DFT results

crystal	space group	case	method	remark	result
tetragonal Cd$_{5}$S$_{4}$Se	#82	neutral S monovacancy (VS), supercell size: 30 atoms, reference: pure elements	MACE-MPA-0 (machine-learned potential)	-	E$_{f}$ 2.59 eV
Sr3SiO	Pnma	(100) surface, 3.5 Å film	DFT (r2SCAN)	-	ionization potential 2.51 eV
Ni	-	neutral interstitial Ni ($\mathrm{Ni_{i}}$), supercell size: 27 atoms, reference: pure elements	DFT (r2SCAN)	doubtful: two programs disagree under PBEsol	E$_{f}$ 5.91 eV
orthorhombic Li$_{4}$CuNCl$_{2}$ (1 0 0)	#71	9.0 Å slab	hybrid DFT (HSE06)	-	calculated electronic band gap 0.61 eV
tetragonal Ta-Pd compound Ta$_{5}$Pd	#123	-	EAM (force field)	without LO-TO splitting	maximum zone-center phonon frequency (no LO-TO splitting) 153 cm-1
Pd3AgCu4In4	P3m1	-	DFT (PBEsol)	-	V/N 15.7 A^3/atom
monoclinic potassium sodium zinc oxide (KNaZn$_{3}$O$_{4}$)	#8	neutral antisite Na on the Zn sublattice (NaZn) (site 2 of 3), 27-atom simulation cell	DFT (LDA)	doubtful: the moment doesn't fit the electron count, so bands are partly filled on this k-mesh	total spin magnetic moment of the cell 0.861 μB; highest spin moment of any atom 0.140 μB
CdSb2O6	P-31m	neutral Sb vacancy, 27-atom cell	DFT (PBEsol)	-	total spin magnetic moment of the cell 5.001 μB; highest spin moment of any atom 0.594 μB
hexagonal titanium ruthenium phosphide (TiRuP)	#189	(10-10)-oriented surface, 16.1 Å slab	DFT (PBEsol)	-	electronic density of states near the Fermi level (within about 0.2 eV) 0.783 states/eV per atom
rhombohedral CrSb$_{3}$Se$_{8}$	#166	-	revTPSS	-	calculated electronic band gap 0.00 eV
WMo8Pt3	P2/m	neutral Pt vacancy (next to 12 Mo), 24-atom cell	DFT (r2SCAN)	-	mean outward displacement of first-shell atoms from the defect site -0.048 Å; largest displacement of a host atom 0.101 Å
L10 AuCu	-	Ca dopant on a Cu site (CaCu), substituted fraction x = 1/16	DFT (r2SCAN)	-	electronic density of states near the Fermi level (within about 0.4 eV) 0.300 states/eV per atom